* bare Co(0001) surface, surface Co atom (bonded to 9 Co, and to 2 C of the adsorbate; 0.2 Å above the adsorbate-free surface's top heavy atom) beside reacted AlEt3 (split into C4H10Al (on Co) and C2H5 (on Co)), areal coverage of 1.19 per square nanometer: r²SCAN+rVV10 (remark: other products may be lower) shortest bond length Co-Co 2.48 Å, longest bond length Co-Co 2.52 Å, shortest bond length Co-C (to the adsorbate) 2.16 Å, longest bond length Co-C (to the adsorbate) 2.36 Å